{"formula": "BaCaLaNbO₆", "sg": "I-4", "xc": "r²SCAN+D3(BJ)-ATM", "remark": "doubtful", "reciprocal of the direction-averaged inverse hole effective mass [mₑ]": 2.592}
{"formula": "K2CaSnO4", "sg": "P2/m", "xc": "PBEsol", "remark": "doubtful", "reciprocal of the direction-averaged inverse hole effective mass [mₑ]": 1.248}
{"formula": "Ga2Al2Te3S3", "sg": "Cm", "xc": "LDA", "reciprocal of the direction-averaged inverse hole effective mass [mₑ]": 0.483, "excess enthalpy over a mechanical mixture of Cmc21 GaAlS₃ and Cmc21 GaAlTe₃ [meV atom⁻¹]": 46.15}
{"formula": "NaAcPb₂Se₂S₂", "sg": "Imm2", "xc": "optB88-vdW", "reciprocal of the direction-averaged inverse hole effective mass [mₑ]": 0.161}
{"formula": "Li₂CdSnTe₄", "sg": "I-4", "xc": "r²SCAN", "reciprocal of the direction-averaged inverse hole effective mass [mₑ]": 0.403, "largest normal-mode wavenumber at the simulation cell's Brillouin-zone center [cm⁻¹]": 314.9}
{"formula": "Ba4Cl3FAt4", "sg": "I-42m", "xc": "r²SCAN+D3(BJ)", "reciprocal of the direction-averaged inverse hole effective mass [mₑ]": 0.877}
{"formula": "Pb₂Mn₂S₃Te", "sg": "Pm", "xc": "HISS", "remark": "not the ground state; doubtful", "reciprocal of the direction-averaged inverse hole effective mass [mₑ]": 0.532}
{"formula": "Cs2Sn2Br5Cl", "sg": "Pmc21", "xc": "r²SCAN", "reciprocal of the direction-averaged inverse hole effective mass [mₑ]": 1.346, "largest normal-mode wavenumber at the simulation cell's Brillouin-zone center [cm⁻¹]": 190.2}
{"formula": "CoIr₃Sb₄S₄", "sg": "R3", "xc": "r²SCAN", "reciprocal of the direction-averaged inverse hole effective mass [mₑ]": 0.493}
{"formula": "Sc₂In₂YN₅", "sg": "R3m", "xc": "r²SCAN+D3(BJ)-ATM", "reciprocal of the direction-averaged inverse hole effective mass [mₑ]": 0.429}
{"formula": "Ca₆ZrS₈", "sg": "Fm-3m", "xc": "r²SCAN", "reciprocal of the direction-averaged inverse hole effective mass [mₑ]": 0.683}
{"formula": "Sr₂ScBiO₆", "sg": "R-3", "xc": "optPBE-vdW", "remark": "doubtful", "reciprocal of the direction-averaged inverse hole effective mass [mₑ]": 2.781}
{"formula": "MgHgSi₂P₄", "sg": "I-4", "xc": "MVS", "remark": "doubtful", "reciprocal of the direction-averaged inverse hole effective mass [mₑ]": 0.411}
{"formula": "Ge₂BiSbTe₅", "sg": "Cm", "xc": "r²SCAN", "remark": "doubtful: the gap is so narrow that the bands may be inverted", "reciprocal of the direction-averaged inverse hole effective mass [mₑ]": 0.266}
{"formula": "Sc₂LaBiO₆", "sg": "Cc", "xc": "PBEsol", "remark": "doubtful", "reciprocal of the direction-averaged inverse hole effective mass [mₑ]": 5.041}
{"formula": "Pb4CdSnTe6", "sg": "P-3m1", "xc": "N12", "reciprocal of the direction-averaged inverse hole effective mass [mₑ]": 0.168}